r2SCAN meta-GGA gives YMnPt [P-62m] a site magnetic moment (max.) of 4.10 μB, a net magnetization of 0.00 T, a magnitude of the spin polarization at the Fermi level of 0.0 % and an E(lowest non-FM order) − E(FM) of -63 meV per magnetic atom.
r2SCAN meta-GGA predicts that Pt3In7 [Im-3m] has a theoretical density of 10.74 g/cm^3, an energy above the convex hull of competing phases of 11 meV/atom, an energy of cohesion of 3.92 eV atom⁻¹ and a total density of states (TDOS) at E_F of 0.19 per eV per atom.
r2SCAN+U gives KSrWMoO6 [F-43m] a cell volume per atom of 13 A^3/atom.
r2SCAN meta-GGA predicts that NbNiAl [Cmcm] has a theoretical density of 7.04 g/cm^3, an energy above the convex hull of competing phases of -9 meV/atom, an energy of cohesion of 5.39 eV atom⁻¹ and a total density of states (TDOS) at E_F of 0.66 per eV per atom.
HSE06 hybrid DFT gives HgPdF4 [P4/mbm] a computed electronic band gap of 2.0 eV.
r2SCAN meta-GGA gives CrAlSi [P4/nmm] a theoretical density of 4.65 g/cm^3, an energy above the convex hull of competing phases of 49 meV/atom, an energy of cohesion of 4.11 eV atom⁻¹ and a total density of states (TDOS) at E_F of 0.20 per eV per atom.
r2SCAN meta-GGA gives K4Au7Ge2 [R-3m] a theoretical density of 8.14 g/cm^3, an energy above the convex hull of competing phases of -42 meV/atom, an energy of cohesion of 3.08 eV atom⁻¹ and a total density of states (TDOS) at E_F of 0.24 per eV per atom.
r2SCAN meta-GGA gives K2CN2 [C2/m] a theoretical density of 2.19 g/cm^3 and an energy of cohesion of 4.38 eV atom⁻¹.
r2SCAN meta-GGA gives NaLiNiP2 [Cmcm] a theoretical density of 3.00 g/cm^3 and an energy of cohesion of 3.39 eV atom⁻¹.
r2SCAN meta-GGA gives VMn6Ge6 [Immm] a heat of formation of -0.1 eV atom⁻¹.
r2SCAN+rVV10 predicts that ScIrS3 [Pnma] has a cell volume per atom of 17 A^3/atom.
r2SCAN meta-GGA predicts that BaBeZnAs2 [P4/nmm] has a magnetic moment of 0.0 μB per atom.
HSE06 hybrid DFT gives Ba3MgSi2O8 [P-3m1] a computed minimum direct band gap of 6.74 eV.
r2SCAN meta-GGA predicts that RbFe2N2 [I4/mmm] has a theoretical density of 5.17 g/cm^3, an energy of cohesion of 4.07 eV atom⁻¹ and a total density of states (TDOS) at E_F of 0.547 per eV per atom.
DFT (PBE) gives GdScCu4 [Pmma] an incompressibility of 71 GPa.
r2SCAN meta-GGA predicts that CsZnRh2Te6 [P-31m] has a heat of formation of -0.5 eV atom⁻¹.